| Crystal | Symmetry | Method | Result |
|---|---|---|---|
| Zr5Ta intermetallic | Cm | r2SCAN meta-GGA | formation energy 0.11 eV/atom |
| Hf4BN2 | Cmcm | r2SCAN meta-GGA | reflectance (450 nm) 41 %; reflectance (550 nm) 47 %; reflectance (633 nm) 52 %; reflectance (650 nm) 53 % |
| ScAg4 intermetallic | I4/mmm | r2SCAN meta-GGA | states at the Fermi level per eV per atom of its element (Sc 3d) 0.66; states at the Fermi level per eV per atom of its element (Ag 4d) 0.030 |
| Sr2Mg4Ga3Al intermetallic | P-4m2 | r2SCAN meta-GGA | states at the Fermi level per eV per atom of its element (Sr 4d) 0.53; states at the Fermi level per eV per atom of its element (Ga 4s) 0.038; states at the Fermi level per eV per atom of its element (Ga 4p) 0.87; states at the Fermi level per eV per atom of its element (Al 3p) 0.55 |